Calculations on the Ru/o-ZrO2/Ru stack in short circuit ((001)-oriented Pca2_1 film, (0001)-oriented metal) (8 cation planes thick, hcp Ru strained to fit the film, abrupt single-domain model, polarization counted from cubic fluorite, polarized from bottom to top, with one O moved from the film's outermost layer into the electrode at the bottom interface, one per 80 Å², neutral cell) with PBEsol on r2SCAN+rVV10 geometries (remark: the same calculation in r2SCAN+rVV10 missed its lab check; the electrode is strained by up to 5.5%) yield a ΔE for O transfer (film → electrode) of 3.78 eV.
With PBEsol with a finer k-mesh on r2SCAN+rVV10 geometries, we obtain for the Ir/o-ZrO2/Ir stack in short circuit ((001)-oriented Pca2_1 film, (110)-oriented metal) (8 cation planes thick, fcc Ir strained to fit the film, abrupt single-domain model, polarization counted from cubic fluorite, polarized from bottom to top, with one O moved from the film's outermost layer into the electrode at the top interface, one per 80 Å², neutral cell) (remark: the same calculation in r2SCAN+rVV10 missed its lab check; an electrode reconstructed; the defect may be spread over several sites; includes a change in the film far from the defect; includes a slide or shear of the stack) a ΔE for O transfer (film → electrode) of 4.52 eV.
Calculations on the Ti/o-Hf0.5Zr0.5O2/Ti stack in short circuit ((001)-oriented Pca2_1 film, (0001)-oriented metal) (8 cation planes thick, ordered alloy, hcp Ti strained to fit the film, abrupt single-domain model, polarization counted from cubic fluorite, polarized from bottom to top, with one O moved from the film's outermost layer into the electrode at the bottom interface, one per 79 Å², neutral cell) with r2SCAN+rVV10 (remark: this method missed its lab check; the film became distorted at an interface) yield a ΔE for O transfer (film → electrode) of 0.20 eV.
With PBEsol on r2SCAN+rVV10 geometries, we obtain for the V/o-Hf0.5Zr0.5O2/V stack in short circuit ((001)-oriented Pca2_1 film, (110)-oriented metal) (8 cation planes thick, ordered alloy, bcc V strained to fit the film, abrupt single-domain model, polarization counted from cubic fluorite, polarized from bottom to top, with one O moved from the film's outermost layer into the electrode at the bottom interface, one per 79 Å², neutral cell) (remark: the same calculation in r2SCAN+rVV10 missed its lab check) a ΔE for O transfer (film → electrode) of 0.77 eV.